[DFT-r2SCAN] marcasite LiO2 (Pnnm), (101) surface, ending in O over Li, from the bulk band edges: ionization potential = 4.87 eV
[DFT-HSE06] Sr₄SnO₆ (R3̄c, no. 167), (022̄1)-oriented surface, outermost layer O, subsurface Sr₂O (out of Sr₂O₂) and O, from the bulk band edges: ionization potential = 5.46 eV